MoCoCsCl6 (space group #216) was studied in r2SCAN+U, where its volume equals 27 Å³/atom. Na3ScBr6 (space group P21/c) (element: Na, temperature: 600, vacancies: 2) was studied in PET-MAD, by classical dynamics, where its log10 of Na's tracer diffusion coefficient (or its upper limit) at 600 K with 2% of its sites empty, in dynamics under a universal potential equals -7.11 cm²/s, its log10 of Na's ionic conductivity (or its upper limit) at 600 K with 2% of its sites empty, in dynamics under a universal potential equals -2.43 S/cm and its activation energy of Na's diffusion with 2% of its sites empty, in dynamics under a universal potential equals 1.06 eV.